Compound & Case & Functional & Remark & Energy relative to the polar phase [meV per 8-atom cell] \\
\hline
1L-NbOCl₂ in the NbOI₂-type phase & in a form with no polar shift, on the polar form's lattice & HSE06 on r2SCAN+rVV10 geometries & not checked against measurements & 76.54 \\